chd adsorbed on Pt(111) (chd: 1,3-cyclohexadiene) was studied in detailed balance with unit sticking on RPBE//rev-vdW-DF2 (remark: the same calculation in rev-vdW-DF2 missed its lab check on binding energies), where its desorption rate constant at 200 °C, log10(k/s⁻¹) equals 11.3, its desorption rate constant at 300 °C, log10(k/s⁻¹) equals 12.6 and its desorption rate constant at 400 °C, log10(k/s⁻¹) equals 13.4.
The adsorbed product of the step AlMe3 → AlMe2* + Me* on bare (100)-oriented germanium surface with asymmetric dimers in a primitive (2×2) pattern (at a coverage of 0.78/nm²) was studied in r2SCAN on r2SCAN+rVV10 geometries (remark: the product may have lower forms), where its change in the vacuum energy level from the adsorbate-free to the adsorbate-covered surface equals -0.12 eV.